| Compound | Symmetry | Case | Functional | Remark | Result |
|---|---|---|---|---|---|
| wurtzite ZnO | P63mc | Ru on Zn's site, charge 0, spin 2, about Cs symmetry, nucleus: Zn with 4 O at 1.96 to 1.97 Å, 3.15 Å from the atom with the most spin, mean of 2 alike | r2SCAN on HSE06 geometries | - | ⁶⁷Zn quadrupolar coupling constant CQ -4.30 MHz; Voronoi spin population of the atom 0.013 electrons |
| α-Ge | - | defect pair of a substitutional sulfur atom and a substitutional sulfur atom (S(Ge)–S(Ge)), in the +2 charge state with D3d point symmetry, at the experimental lattice | r2SCAN meta-GGA | - | average S–Ge bond length (3 bonds) for the second of the defect's two S atoms (64-site supercell, single k-point) 2.385 Å; mean S–Ge distance (one S of the defect pair to 3 Ge neighbours, 64-site cell, 1 k-point) 2.385 Å; net μ_spin 0 Bohr magnetons |
| Ga-Zn-O in the amorphous phase (Ga:Zn at. ratio 1:1) | - | O atom (bonded to 2 Ga and 1 Zn; 2.78 Å from the defect) at an O vacancy holding one H (charge +1; as H on metal; the missing O was bonded to 2 Ga and 1 Zn; nearest metals Ga at 1.8 Å, Ga at 1.9 Å, Zn at 2.6 Å, Zn at 2.9 Å and Ga at 3.3 Å) | r2SCAN meta-GGA | not checked against measurements; a learned potential made the glass; without the cell's charged background, about 0.2 eV higher per unit of positive charge; with the core hole its sign may differ | initial-state contribution to the O 1s binding energy shift from the average over O atoms in the defect-free film 0.17 eV; O 1s BE shift (initial state only, same atom, defective minus pristine) -0.06 eV |
| amorphous form of In2O3 | - | In atom (bonded to 5 O and 1 H; to 6 O without the defect; 1.92 Å from the defect) at an O vacancy holding one H (charge +1; as H on metal; the missing O was bonded to 4 In; nearest metals In at 2.0 Å, In at 2.1 Å, In at 2.2 Å, In at 2.9 Å and In at 3.5 Å) | r2SCAN meta-GGA | not checked against measurements; a learned potential made the glass; without the cell's charged background, about 0.2 eV higher per unit of positive charge; with the core hole its sign may differ | initial-state contribution to the In 1s binding energy shift from the average over In atoms in the defect-free film 0.10 eV; In 1s BE shift (initial state only, same atom, defective minus pristine) 0.31 eV |
| hydroxylated (101) face of α-cristobalite SiO2 with 4.9 OH nm⁻² present as single silanols | - | band of the Si-O stretch of OH bonded to Si (mixed with the bend of OH bonded to Si; motion of the slab's own bonds; 6 modes per cell) at the reacting site before the step O-H* + Mo(NMe2)4 → O-Mo(NMe2)3* + HNMe2, lateral cell size 1.6 nm² | r2SCAN+rVV10 | such values missed their lab check in r2SCAN+rVV10 | harmonic wavenumber of the lowest mode in the band 890 cm^-1; highest harmonic frequency in the band 956 cm^-1; harmonic vibrational wavenumber for light polarised along the surface normal 921 cm^-1; harmonic wavenumber for an electric field parallel to the surface 913 cm^-1 |
| amorphous InGaZnO_x (In/Ga/Zn molar ratio 10/1/1) | - | O atom (bonded to 4 In; 2.94 Å from the defect) at an O vacancy holding two H (charge +2; as one H on metal and a hydroxyl; the missing O was bonded to 3 In and 1 Ga; nearest metals Ga at 1.8 Å, In at 2.2 Å, In at 2.5 Å, In at 2.8 Å and In at 3.6 Å) | r2SCAN meta-GGA | not checked against measurements; a learned potential made the glass; includes a lasting rearrangement of the glass; without the cell's charged background, about 0.2 eV higher per unit of positive charge; with the core hole its sign may differ | initial-state contribution to the O 1s binding energy shift from the average over O atoms in the defect-free film 0.29 eV; O 1s BE shift (initial state only, same atom, defective minus pristine) 0.19 eV |
| hydroxylated m-HfO2(-111) surface (OH coverage: 2.3 nm⁻² terminal, 2.3 nm⁻² bridging) | - | band of the Hf-O stretch of OH bonded to Hf (one mode per cell) at the reacting site before the step O-H* + MoOCl4 → O-MoOCl3* + HCl, lateral cell size 1.3 nm² | r2SCAN+rVV10 | not checked against measurements; other bonds also changed, which the equation doesn't show; less sure, as it couples to atoms that were held | surface-normal component of the infrared intensity per cell 26 km/mol |
| ZrSiO4 | I41/amd | N on O's site next to P on Si's site, charge +1, spin 1/2, about Cs symmetry, nucleus: P with 3 O at 1.54 Å and 1 N at 1.63 Å, part of the defect, 1.63 Å from the atom with the most spin | HSE06 hybrid DFT | the isotropic part lacks core polarization | isotropic ³¹P hyperfine coupling constant -87.2 MHz; ³¹P anisotropic hyperfine coupling constant b (A∥ = a + 2b) -2.12 MHz |
| hydroxylated α-Al2O3(0001), with 15.3 bridging OH per nm² | - | reaction O-AlBr2* + H2O → O-AlBr(OH)* + HBr (co-reactant's ligand exchange; following O-H* + AlBr3 → O-AlBr2* + HBr; the grafted Al is bonded to one O and two OH of the surface), 1.37 nm² cell | ωB97M-V//r2SCAN+rVV10 | r2SCAN+rVV10 missed its lab check on barriers; a lower path may exist; the saddle may be that of another motion | transition-state energy relative to the adsorbed state 0.55 eV; ΔETS with reactants at infinite separation as reference -0.19 eV; reverse barrier (from the adsorbed state) 0.30 eV |
| In-Zn-O in the amorphous phase (In:Zn at. ratio 5:1) | - | O atom (bonded to 3 In; 2.71 Å from the defect) at an O vacancy with one H 2.1 Å away (charge -1; as H on metal; the missing O was bonded to 3 In; the metals nearest to the vacant site are In at 1.7 Å, In at 1.8 Å, In at 2.2 Å, In at 3.6 Å and In at 3.9 Å) | HSE06 on r2SCAN geometries | such values missed their lab check; a learned potential made the glass; the structure isn't a minimum in HSE06; metals trap two of the electrons, and in HSE06 such forms are almost never as stable as charge +1 | ¹⁷O quadrupolar coupling constant C_Q -4.12 MHz |
| CdTe | F-43m | substitutional Na on the Cd site at the Cd-core 30° Shockley partial, Burgers vector 1/6⟨112⟩, line along ⟨110⟩, glide plane (111), core structure: glide set, unreconstructed, one defect per 18.5 Å of line | HSE06 on r2SCAN geometries | the same calculation in r2SCAN missed its lab check in Si; includes the potential of a charged line, which depends on the cell | defect–dislocation binding energy for q = -1, positive for attraction 0.65 eV |
| β-Ga2O3 | - | defect pair of the oxygen vacancy and a substitutional carbon impurity at the oxygen site (V(O)–C(O)), at O sites with 3 Ga neighbors (average 1.91 Å) and 4 Ga neighbors (average 2.01 Å), spin moment 1 μB in the +1 charge state and 0 μB in the 0 charge state, with the 0 charge state in a metastable structure | r2SCAN meta-GGA | one charge is never the lowest (negative U); this method missed its lab check | (0/1+) thermodynamic transition level above the valence band edge 2.90 eV; donor ionization energy (0/1+) 0.12 eV |
| isolated Ta adatom at the B-type step (triangular microfacet) on Ru(0001) | - | - | DFT (PBEsol) | - | first-neighbour Ru distance at the step foot 2.43 Å; q_Bader at the step foot 0.90 e; magnitude of the Hirshfeld-partitioned spin moment at the step foot 0.00 Bohr magnetons |
| ZrO2:(Ga,V) in the polar Pca2₁ phase, on 9.38% and 9.38% of cation sites respectively | - | stress-free, one Zr26Ga3V3O64 SQS, homogeneous ferroelectric reversal along the tetragonal-mediated path | HSE06 on r2SCAN+rVV10 geometries | not checked against measurements; the polar phase is strongly distorted; the tetragonal structure is distorted; the reversed state isn't stable | activation energy to reach the tetragonal phase 12.4 meV per formula unit |
| amorphous Si3N4 with NH2 and NH surface densities of 4.3 and 4.3 nm⁻² | - | etch step (*N)2(*NH)Si(OH) + H2O(g) + H2O(g) → (*N)2Si(OH)2···*NH2 + H2O(g) (H2O adding across the Si-N back bond (to *NH), with a second H2O as the proton's relay), reacting Si (pre-reaction bonds Si–O 1.64, Si–N 1.71/1.79/1.86 Å), 1.16 nm² slab cell | r2SCAN+rVV10 | one patch of a glass that a learned potential made; one site of one small amorphous model; other bonds change too; the surface is metastable, as it has a lower form | Si-O distance at the transition state (a bond that the reaction forms) 2.18 Å; O-H distance at the transition state (a bond that the reaction forms) 1.27 Å; N-H distance at the transition state (a bond that the reaction forms) 1.08 Å; O-H distance at the TS (shorter of the two bonds cleaved) 1.17 Å; transition-state O-H bond length, longer of the two bonds broken 1.61 Å; transition-state imaginary frequency ν‡ (lower limit) 527 cm^-1 |
| In-Ga-O in the amorphous phase (In:Ga at. ratio 1:1) | - | O atom (bonded to 3 In and 1 Ga; 3.20 Å from the defect) at an O vacancy holding one H (charge -1; as H on metal; the missing O was bonded to 2 In and 1 Ga; nearest metals Ga at 1.9 Å, In at 2.3 Å, In at 2.5 Å, In at 3.6 Å and Ga at 3.7 Å) | LAK on r2SCAN geometries | such values missed their lab check; a learned potential made the glass; it may ionize in a larger cell; metals trap two of the electrons, and in HSE06 such forms are almost never as stable as charge +1 | ¹⁷O quadrupolar coupling constant C_Q 1.21 MHz |
| 4H-SiC | P63mc | Cl on C's site next to Mg on Si's site, 4H polytype, charge 0, spin 1/2, on the hexagonal site of C and the quasi-cubic site of Si, about C1 symmetry, nucleus: C with 4 Si at 1.83 to 1.90 Å, 1.83 Å from the atom with the most spin, the lower in isotropic coupling's size of 2 such | DD-PBE0 on HSE06 geometries | - | ¹³C isotropic hyperfine parameter a_iso 24.2 MHz; dipolar part of the ¹³C hyperfine interaction, (A∥ − A_iso)/2 2.09 MHz; Voronoi spin population of the atom 0.029 electrons |
| amorphous InGaZnO_x (In/Ga/Zn molar ratio 1/1/2) | - | Zn atom (bonded to 4 O; 2.67 Å from the defect) at interstitial H (charge -1; as H on metal; nearest metals Zn at 1.8 Å, Zn at 1.8 Å, Zn at 2.5 Å, Zn at 2.7 Å and In at 3.0 Å) | r2SCAN meta-GGA | not checked against measurements; a learned potential made the glass; usually not the lowest form at this charge; without the cell's charged background, about 0.2 eV higher per unit of positive charge; with the core hole its sign may differ | initial-state contribution to the Zn 1s binding energy shift from the average over Zn atoms in the defect-free film 0.30 eV; Zn 1s BE shift (initial state only, same atom, defective minus pristine) -0.11 eV |
| In-Ga-O in the amorphous phase (In:Ga at. ratio 1:2) | - | O atom (bonded to 3 Ga; 2.90 Å from the defect) at an O vacancy holding two H (charge +2; as one H on metal and a hydroxyl; the missing O was bonded to 3 Ga; nearest metals Ga at 2.0 Å, Ga at 2.1 Å, Ga at 2.3 Å, Ga at 2.8 Å and Ga at 3.1 Å) | LAK on r2SCAN geometries | such values missed their lab check; a learned potential made the glass | ¹⁷O quadrupolar coupling constant C_Q 4.03 MHz |
| zirconium-doped wurtzite Zn0.67Mg0.33O (4.17% of the cation sites) with 4.17% compensating cation vacancies | - | zero external stress, single Zn28Mg16Zr2O48 SQS cell, concerted ferroelectric switching via layered hexagonal geometry | DFT (PBEsol) | not checked against measurements | transition-state energy for polarization switching, relative to the initial polar state 24.1 meV per formula unit; energy of the switched state relative to the initial state, with the dopant sites unchanged -2.0 meV per formula unit; spontaneous polarization Ps (half the switched charge along c) 66.5 μC cm⁻² |
| Ce-doped rocksalt Zn0.67Mg0.33O with Ce on 4.17% of cation sites and charge-compensating cation vacancies on 4.17% | - | fully relaxed Zn28Mg16Ce2O48 supercell, one special quasi-random structure | DFT-LDA | the same calculation in r2SCAN+rVV10 missed its lab check | total energy difference with respect to the wurtzite phase 2.4 meV per formula unit |
| TiSi2(131) surface step SiI3CH3(ad) → SiI2CH3(ad) + I(ad) (Strukturbericht C54, Si/Ti-terminated, cell edges a < b < c) | - | - | optB88-vdW//rev-vdW-DF2 | the same calculation in rev-vdW-DF2 missed its lab check; an adsorbate has partly split; it probably has a faster way to split; further bonds break past the saddle | ETS − EIS, with the adsorbed reactant as initial state 0.00 eV |
| bare monoclinic ZrO2(-111) | - | Cl atom (bonded to Si, and to Zr of the surface; Cl-Si 2.15 Å, Cl-surface Zr 2.81 Å) of intact adsorbed SiHCl3, coverage 0.75 per nm² | r2SCAN on r2SCAN+rVV10 geometries | at best metastable, as a reacted form is lower | Bader atomic charge q(Cl) in the electronic ground state -0.73 e; Bader charge of Cl with the core hole (hole charge included) 0.00 e; increase in the adsorbate's Bader electron population with the core hole (an overestimate of the charge transfer) 0.19 |
| orthorhombic Hf0.5Zr0.5O2 (space group Pbca, antipolar) | - | epitaxially strained to the (101) plane of the polar phase at +3% biaxial strain, in its own lowest-energy orientation, single Hf16Zr16O64 SQS | DFT (PBEsol) | not checked against measurements | energy relative to the polar orthorhombic Pca2_1 film -5.1 meV per formula unit |
| Nb_2 cluster on monolayer MoSe2 | - | - | r2SCAN+rVV10 | this method missed its lab check; reactions weren't searched for, so a lower one may exist | energy difference E(surface bonds broken) − E(lowest intact form) -3.77 eV |
| Pt(111)/amorphous SiO2/Pt(111) stack | - | Si atom (bonded to 2 O at 1.62 to 1.63 Å and 2 Pt at 2.29 to 2.33 Å; 2.1 Å into the amorphous SiO2 from the electrode's outer plane) in a stack | r2SCAN ΔSCF | atoms' shifts narrowly missed their lab check; one small model of the interface; the stack has a lower, rebuilt form; the shift's zero is unsure by a few tenths of an eV; the frozen core made Si's shifts 12% too large in test molecules | Si 2p core-level shift with respect to the mean binding energy in a-SiO2 3–5.5 Å from the metal -1.70 eV |
| CH3OH* → CH2OH* + H* on acac-precovered Mo(321) (1.8 acac/nm²) | - | 1.67 nm² cell, acac: acetylacetonate | harmonic transition-state theory on r2SCAN+rVV10//rev-vdW-DF2 | the same calculation in rev-vdW-DF2 missed its lab check on clean surfaces' barriers; the layer has a lower arrangement that the search missed; any barrier to entering the layer is left out | common logarithm of the reaction probability per surface collision from the gas phase at 300 °C, layer blocking not included 0.0 |
| a 6-atom Sb cluster on monolayer 1T-SnS2 | - | lowest form found, unreacted with the surface | HSE06+D3(BJ)//r2SCAN+rVV10 | the same calculation in r2SCAN+rVV10 missed its lab check | binding energy per atom relative to isolated adatoms (positive = bound) 1.64 eV; binding energy per atom relative to free atoms (positive = bound) 2.49 eV; E_frag (4 + 2 atoms, fragments adsorbed) 1.63 eV |
| Ga-Zn-O in the amorphous phase (Ga:Zn at. ratio 5:1) | - | O atom (bonded to 3 Ga; 3.93 Å from the defect) at interstitial H (charge -1; as a hydroxyl; nearest metals Ga at 2.4 Å, Ga at 2.6 Å, Zn at 2.6 Å, Ga at 2.7 Å and Zn at 2.9 Å) | r2SCAN meta-GGA | such values missed their lab check; a learned potential made the glass; metals trap two of the electrons; includes a lasting rearrangement of the glass | ¹⁷O quadrupolar coupling constant C_Q 2.30 MHz; electric field gradient asymmetry parameter 0.84 |
| the gas-phase reaction MoO2(acac)2 + C6H5OH → MoO(OC6H5)(acac)2(OH) | - | second reactant: a molecular model of a phenolic hydroxyl; surface modeled: an oxidised carbon mask, or a resist; acac: acetylacetonate | PW6B95-D3(BJ)//ωB97X-D3(BJ) | not checked against measurements | enthalpy of activation at 298 K (singlet pathway, from separated reactants) 88.5 kJ/mol |
| ordered Hf0.5Zr0.5O2 | Pc | defect pair of hydrogen at an interstitial site and a substitutional tantalum impurity at the hafnium site (H(i)–Ta(Hf)), polar orthorhombic phase, Hf and Zr in alternate (001) planes, charge -1, spin 1/2, about C1 symmetry, nucleus: Zr with 7 O at 2.03 to 2.27 Å, 3.42 Å from the atom with the most spin | DD-PBE0 on HSE06 geometries | - | Voronoi spin population of the atom 0.010 electrons |
| Nb at the Σ11 (113)[1-10] symmetric tilt grain boundary of fcc Ir | - | solute coverage of one atom per 0.86 nm² | DFT (PBEsol) | only its sign in r2SCAN was checked against measurements | Rice-Wang strengthening energy per solute atom (positive = strengthening, negative = embrittling), solute in its most stable site on either fracture surface 0.08 eV |